Calculated properties

orthorhombic Ag2PbGeTe4 (space group Ama2, no. 40), -0.8% biaxial strain in the (001) plane
functional: DFT-PBEsol
calculated smallest direct gap: 0.335 eV

trigonal InGa3B2N6 (space group P3m1, no. 156)
functional: SCAN
calculated smallest direct gap: 1.248 eV